First-principles data

Calculations on Ac4 Be3 O9 (No. 38) with DFT (r2SCAN) yield a cell volume per atom of 16 Å³/atom. With DFT (r2SCAN), we obtain for O13 Si3 Sr1 Y4 (No. 173) a cell volume per atom of 12 Å³/atom. With DFT (r2SCAN), we obtain for Cr3TiS6 (P-31c) a cell volume per atom of 18 Å³/atom. Calculations on Au3 Ge2 P4 (No. 15) with DFT (r2SCAN) yield a cell volume per atom of 20 Å³/atom. With DFT (r2SCAN), we obtain for Au5 Ca6 (No. 71) a cell volume per atom of 26 Å³/atom. With DFT (r2SCAN), we obtain for Na1 O3 Ru1 (No. 62) a cell volume per atom of 11 Å³/atom. Calculations on Y5Co4Al3 (Pm) with DFT (r2SCAN) yield a cell volume per atom of 20 Å³/atom. With r2SCAN+U, we obtain for Ni1 O28 P1 Ti7 V7 (No. 1) a cell volume per atom of 11 Å³/atom.